First-principles data

| Crystal | Space group | Functional | Spin moment of Gd [μB] |
|---|---|---|---|
| PdGd | Cmcm, No. 63 | r²SCAN | 7.14 |